According to B3LYP-D4/C-PCM with no outer waters, [Ru(OH)3(H2O)3]⁰(aq) (octahedral, doublet) has a shortest bond distance r(Ru–OH) of 1.953 angstrom, a maximum Ru–OH bond distance of 2.038 angstrom, a shortest Ru–OH2 bond length of 2.167 angstrom and a longest Ru–OH2 bond length of 2.194 angstrom.